Relaxed structures from a DFT study of the gas-phase oxidative addition Rh(C2H4)(acac) + CH3OH → RhH(C2H4)(CH3O)(acac); acac: acetylacetonate

They can include metastable forms and fragments. Learned potentials proposed many of the starting structures.

A free molecule (8 C, 15 H, 3 O and 1 Rh atoms, singlet), relaxed in ωB97X-D3(BJ):
27
pbc="F F F"
Rh 0.181 0.871 -0.666
C 0.093 3.031 -0.651
H -0.405 3.313 0.282
H -0.411 3.273 -1.591
C 1.423 2.669 -0.652
H 2.001 2.68 0.277
H 1.983 2.63 -1.59
C -0.918 -3.222 -0.052
H -1.088 -3.835 0.843
H -1.82 -3.232 -0.682
H -0.101 -3.658 -0.648
C -0.569 -1.791 0.281
O -0.37 -1.056 -0.744
C -0.505 -1.394 1.624
H -0.699 -2.161 2.374
C -0.261 -0.087 2.096
C -0.296 0.177 3.583
H -1.059 0.942 3.794
H -0.515 -0.726 4.168
H 0.675 0.59 3.897
O -0.018 0.93 1.379
C 0.215 -0.122 -3.392
H 0.27 0.19 -4.452
H -0.678 -0.764 -3.272
H 1.101 -0.752 -3.181
O 0.174 1.032 -2.596
H 1.598 0.476 -0.43

The reactants' complex (8 C, 15 H, 3 O and 1 Rh atoms, singlet), relaxed in ωB97X-D3(BJ):
27
pbc="F F F"
Rh -0.273 0.993 0.015
C -1.97 2.088 0.527
H -1.774 2.77 1.364
H -2.82 1.412 0.674
C -1.553 2.428 -0.772
H -2.075 2.018 -1.643
H -1.016 3.367 -0.951
C 2.685 -2.168 -0.083
H 2.634 -3.215 -0.408
H 2.996 -2.129 0.972
H 3.454 -1.642 -0.671
C 1.367 -1.443 -0.238
O 1.378 -0.223 0.135
C 0.264 -2.135 -0.76
H 0.423 -3.179 -1.03
C -1.035 -1.619 -0.975
C -2.096 -2.532 -1.549
H -2.48 -2.093 -2.482
H -1.719 -3.543 -1.75
H -2.939 -2.59 -0.843
O -1.433 -0.441 -0.735
C 1.243 2.314 2.235
H 1.992 3.041 2.587
H 0.279 2.517 2.717
H 1.561 1.287 2.47
O 1.039 2.469 0.82
H 1.868 2.246 0.374
